DFT results

Task: estimate the HSE06 + spin-orbit coupling result for Sc2TeS2 in Immm, #71.
Answer: thermopower of the undoped material at 900 K assuming DOS-proportional scattering 612 μV/K

Task: estimate the HSE06 + spin-orbit coupling result for p-type carriers in strontium dialuminate (SrAl4O7) in Pmn2_1, #31 (remark: The holes are so heavy that they may hop rather than move in bands, which the calculation assumes).
Answer: Seebeck coefficient at 600 K and a carrier concentration of 1e+18 cm⁻³ 800 μV/K, Seebeck coefficient at 600 K and a carrier concentration of 1e+19 cm⁻³ 602 μV/K, Seebeck coefficient at 600 K and a carrier concentration of 1e+20 cm⁻³ 404 μV/K and Seebeck coefficient at 600 K and a carrier concentration of 1e+21 cm⁻³ 208 μV/K

Task: estimate the r2SCAN+rVV10 result for SnB2O3F2 in P31m, #157 (temperature: 300 K).
Answer: median group speed of heat-carrying modes in the direction of poorest heat conduction 2.8 km/s and median phonon lifetime (heat-carrying modes, minimum-κ direction) 32 ps

Task: estimate the r2SCAN meta-GGA result for NaGe2N3 in Cmc2_1, #36.
Answer: maximum e_33 over all directions 0.57 C/m2, longitudinal d_max 2.6 pC/N, max. shear d coefficient 6.1 pC/N, magnitude of the hydrostatic piezoelectric coefficient d_h 0.3 pC/N, largest longitudinal open-circuit electric field per unit uniaxial stress 30.9 mV m/N and largest squared thickness coupling factor 1.3 %

Q: What does r2SCAN + spin-orbit coupling give for p-type carriers in titanite (calcium titanium silicate) in C2/c, #15?
A: The Seebeck coefficient at 900 K and a carrier concentration of 1e+18 cm⁻³ is 851 μV/K, the Seebeck coefficient at 900 K and a carrier concentration of 1e+19 cm⁻³ is 653 μV/K, the Seebeck coefficient at 900 K and a carrier concentration of 1e+20 cm⁻³ is 454 μV/K and the Seebeck coefficient at 900 K and a carrier concentration of 1e+21 cm⁻³ is 258 μV/K.

Task: estimate the r2SCAN+rVV10 result for ordered In0.75Ga0.25Sb in I-42m, #121.
Answer: mean vibrational frequency 125 cm-1, Debye temperature from the first moment of the phonon density of states 239 K, widest phononic band gap 14 cm-1, vibrational zero-point energy 23.2 meV per atom and isochoric specific heat capacity (298 K) 0.213 kJ/(kg K)

Q: What does HSE06 + spin-orbit coupling give for conduction electrons in Ca2ZrSi4O12 in P2_1/m, #11?
A: The Seebeck coefficient at 600 K and a carrier concentration of 1e+18 cm⁻³ is -604 μV/K, the Seebeck coefficient at 600 K and a carrier concentration of 1e+19 cm⁻³ is -408 μV/K, the Seebeck coefficient at 600 K and a carrier concentration of 1e+20 cm⁻³ is -225 μV/K and the Seebeck coefficient at 600 K and a carrier concentration of 1e+21 cm⁻³ is -91 μV/K.

Q: What does r2SCAN+rVV10 give for nevskite (BiSe) in P-3m1?
A: The shortest Bi–Se distance is 2.86 angstrom and the nearest-neighbour Bi–Bi distance is 3.00 angstrom.

Task: estimate the HSE06 + spin-orbit coupling result for conduction electrons in selenium dioxide (SeO2) in P4_2/mbc, #135.
Answer: Seebeck coefficient at 900 K and a carrier concentration of 1e+18 cm⁻³ -728 μV/K, Seebeck coefficient at 900 K and a carrier concentration of 1e+19 cm⁻³ -530 μV/K, Seebeck coefficient at 900 K and a carrier concentration of 1e+20 cm⁻³ -335 μV/K and Seebeck coefficient at 900 K and a carrier concentration of 1e+21 cm⁻³ -160 μV/K

Task: estimate the r2SCAN meta-GGA result for sodium gallate (NaGaO2) in R-3m, #166.
Answer: strongest IR peak position 338 cm-1, infrared intensity I_IR of the strongest IR-active phonon 1562 km/mol, total infrared absorption intensity 2003 km/mol and highest LO frequency of the IR-active modes 631 cm-1

Task: estimate the PBEsol on HSE06 bands + spin-orbit coupling result for conduction electrons in orthorhombic antimony selenide (remark: Along at least one direction, the mobility isn't converged).
Answer: drift mobility at 300 K 63 cm²/Vs, weighted mobility (T = 300 K) 53 cm²/Vs, D(300 K) 1.6 cm²/s, transport lifetime τ_tr at 300 K 13 fs, conductivity mass (300 K) 0.37 m_e and DOS effective mass including valley degeneracy at 300 K 0.89 m_e

Q: What does r2SCAN+rVV10 give for BaCuAsS4 in I-4?
A: The root-mean-square displacement of sulfur along the c axis at 298 K is 0.180 angstrom and the root mean square atomic displacement (S, ⊥ c, 298 K) is 0.130 angstrom.

Task: estimate the HSE06 hybrid DFT result for lanthanum scandium oxide (La3Sc5O12) in Ia-3d, #230.
Answer: ε_∞ 3.84, index of refraction (n) 1.96, refractive index anisotropy (Δn) 0.000, below-gap reflectance 0.105 and electronic polarizability volume 33.0 Å³ per formula unit

Task: estimate the r2SCAN+rVV10 result for BSeF in P3m1, #156.
Answer: phonon contribution to the Helmholtz free energy (T = 50 K) 73 meV per atom, phonon contribution to the Helmholtz free energy (T = 100 K) 70 meV per atom, phonon contribution to the Helmholtz free energy (T = 200 K) 58 meV per atom, phonon contribution to the Helmholtz free energy (T = 298 K) 39 meV per atom, phonon contribution to the Helmholtz free energy (T = 600 K) -55 meV per atom and phonon contribution to the Helmholtz free energy (T = 1000 K) -234 meV per atom

Task: estimate the r2SCAN meta-GGA result for ordered Ba0.5Sr0.5AlGe in P-3m1, #164.
Answer: unscreened plasma energy ħω_pl 3.5 eV, Fermi velocity v_F (rms) 0.55 ×10⁶ m/s, ω_log 7.5 meV, coupling-weighted RMS phonon energy 11 meV, electron-phonon coupling constant λ times mean square phonon energy 160 meV² and phonon energy at 50% of the integrated e-ph coupling strength λ 6.3 meV

Q: What does r2SCAN+U give for silver manganese fluoride (Ag3MnF8) in R-3, #148?
A: The cell volume per atom is 13 Å3/atom.